{"formula": "Zn ZIF with F at position 2 and H at 4 and 5", "xc": "PBE-D4", "bulk modulus [GPa]": 6.56, "ρ [g cm⁻³]": 0.963}
{"formula": "Zn ZIF with H at position 2 and Cl at 4 and 5", "xc": "PBE-D4", "bulk modulus [GPa]": 7.46, "static permittivity": 2.37, "Di [Å]": 8.24}
{"formula": "ZIF-type Be MOF with linker position 2 occupied by H and both 4 and 5 by Cl", "xc": "PBE-D3", "bulk modulus [GPa]": 18.6, "static permittivity": 2.53, "Di [Å]": 7.29}
{"formula": "Be ZIF with F at position 2 and H at 4 and 5", "xc": "The DFT code (rVV10)", "bulk modulus [GPa]": 9.58, "static permittivity": 2.09, "ρ [g cm⁻³]": 0.964}
{"formula": "Zn ZIF with F at position 2 and Cl at 4 and 5", "xc": "The DFT code (rVV10)", "bulk modulus [GPa]": 7.06, "static permittivity": 2.36, "Di [Å]": 8.20}
{"formula": "CHA-type SiO2 with 3 CF2 bridges", "xc": "The DFT code (rVV10)", "bulk modulus [GPa]": 35.2, "static permittivity": 3.24, "ρ [g cm⁻³]": 1.76}
{"formula": "ZIF-type Be MOF with linker position 2 occupied by H and both 4 and 5 by Br", "xc": "PBE-D3", "bulk modulus [GPa]": 22.1, "Di [Å]": 7.39}
{"formula": "Zn-ZIF (2-CH₃, 4-N, 5-N)", "xc": "PBE-D4", "bulk modulus [GPa]": 10.3, "static permittivity": 2.40, "ρ [g cm⁻³]": 0.935}
{"formula": "GaIn[Ir(CN)₆]2 crystal subjected to a strain of −0.8%", "xc": "r2SCAN-D4", "bulk modulus [GPa]": 38.2, "H₂O binding energy [kJ/mol]": 36.3, "Di [Å]": 3.77}
{"formula": "ATO-type SiGeO4 with 10 CF2 bridges", "xc": "r2SCAN-D4", "bulk modulus [GPa]": 44.7, "ρ [g cm⁻³]": 2.78}